First-principles data

wurtzite GaN [P63mc], Ru on Ga's site, charge -1, spin 2, about Cs symmetry, nucleus: N with 3 Ga at 1.89 to 1.91 Å and 1 Ru at 2.16 Å, 2.16 Å from the atom with the most spin by DD-PBE0 on HSE06 geometries (remark: the ground state is unsure) → isotropic ¹⁴N hyperfine coupling a 5.01 MHz, axial ¹⁴N hyperfine coupling b (A∥ = a + 2b) 0.84 MHz, quadrupole coupling eQVzz/h of ¹⁴N -0.88 MHz, net spin on the atom (in its Voronoi cell) 0.161 electrons
wurtzite aluminium nitride [P6₃mc, no. 186], complex formed by a substitutional Ca impurity at the Al site and a substitutional Ca impurity at the Al site, charge -1, spin 1/2, about Cs symmetry, nucleus: N with 4 Al at 1.88 to 1.91 Å, 2.89 Å from the atom with the most spin, mean of 2 alike by r2SCAN on HSE06 geometries (remark: in a test radical the isotropic part was over 25% off the all-electron value) → isotropic ¹⁴N hyperfine coupling a 1.30 MHz, axial ¹⁴N hyperfine coupling b (A∥ = a + 2b) 1.18 MHz
h-BN [P63/mmc], Mg on B's site next to interstitial H, at the measured lattice, charge -1, spin 1/2, about Cs symmetry, nucleus: N with 3 B at 1.43 to 1.48 Å, 1.48 Å from the atom with the most spin, mean of 2 alike by r2SCAN on HSE06 geometries (remark: this charge is never the stable one; in a test radical the isotropic part was over 25% off the all-electron value) → isotropic ¹⁴N hyperfine coupling a 12.5 MHz, axial ¹⁴N hyperfine coupling b (A∥ = a + 2b) 2.00 MHz